We ran DFT-PBEsol on orthorhombic Ta2O5 (ditantalum pentoxide) [Cmmm] (+1.8% shear strain between [100] and [010]) (remark: without LO-TO splitting) and found that its maximum zone-center phonon frequency (no LO-TO splitting) is 849 cm^-1.
We ran PET-MAD-S 1.6+D3(BJ) (machine-learned potential) on ZnThBr6 [C2/m] (remark: without LO-TO splitting) and found that its maximum zone-center phonon frequency (no LO-TO splitting) is 203 cm^-1.
When trigonal P2Pd2Zr [P-3m1] is calculated with PET-OMat-S (machine-learned potential) (remark: without LO-TO splitting), the maximum zone-center phonon frequency (no LO-TO splitting) is 322 cm^-1.
When trigonal Ga2ScSrZn2 [P-3m1] (on the lattice of SrYZn2Ga2) is calculated with DFT-PBEsol (remark: without LO-TO splitting), the maximum zone-center phonon frequency (no LO-TO splitting) is 204 cm^-1.
When rhombohedral MgCN2 (magnesium carbodiimide) [R-3m] is calculated with DFT (r2SCAN) (remark: without LO-TO splitting), the maximum zone-center phonon frequency (no LO-TO splitting) is 2176 cm^-1.
We ran DFT (r2SCAN) on monoclinic Al3As2GaPSb [Pm] (-1% biaxial strain in the (001) plane) (remark: without LO-TO splitting) and found that its maximum zone-center phonon frequency (no LO-TO splitting) is 413 cm^-1.
We ran DFT-PBEsol on L1₂-ordered AgPt3 (+1% uniaxial strain along [110]) (remark: without LO-TO splitting) and found that its maximum zone-center phonon frequency (no LO-TO splitting) is 206 cm^-1.
We ran rVV10 on monoclinic H2OSn2 [C2/m] (remark: without LO-TO splitting) and found that its maximum zone-center phonon frequency (no LO-TO splitting) is 1227 cm^-1.
When rhombohedral AuF6Sb [R-3] is calculated with SevenNet-l3i5 (machine-learned potential) (remark: without LO-TO splitting), the maximum zone-center phonon frequency (no LO-TO splitting) is 565 cm^-1.
We ran hybrid DFT (HSE06) on rhombohedral BaCdGaPd [R3m] (on the lattice of BaPdInGa) (remark: without LO-TO splitting) and found that its maximum zone-center phonon frequency (no LO-TO splitting) is 169 cm^-1.
When tetragonal AlCoRuTa [P4mm] is calculated with PET-OMat-S (machine-learned potential) (remark: without LO-TO splitting), the maximum zone-center phonon frequency (no LO-TO splitting) is 358 cm^-1.
We ran DFT-PBEsol on monoclinic Ag2CuO6Pd3 [P2/m] (on the lattice of Pd3Ag2AuO6) (remark: without LO-TO splitting) and found that its maximum zone-center phonon frequency (no LO-TO splitting) is 560 cm^-1.